Calculated properties

HSE06 gives an AgCuAu2Sn2(010) slab in Cmme, orthorhombic (13.3 Å slab) a WF of 4.5 eV. r2SCAN gives a PtNi8(110) slab in I4/mmm, tetragonal (10.6 Å slab) a WF of 4.9 eV. mBEEF gives a ScSb(11-20) slab in P6_3/mmc, hexagonal (10.2 Å slab) a WF of 4.4 eV. r2SCAN+D3(BJ)-ATM predicts that a neutral Sn-on-Sb antisite in a sheet of SnBiSbTe4 (28-atom cell) (remark: doubtful) has a WF of 5.0 eV. MS-B86bl predicts that a MgZrSb(001) slab in I4/mmm, tetragonal (22.1 Å slab) has a WF of 3.4 eV. PBEsol gives the (10-10) surface of Y2Pt4InAl in P-3m1 (3.8 Å film) a WF of 3.7 eV. HSE06 gives the (001) surface of LaRh4Sn6 in I-42m (14.4 Å film) a WF of 4.7 eV. PBEsol gives a Zr4CSb2As(11-20) slab in P-3m1, trigonal (5.4 Å slab) a WF of 4.0 eV.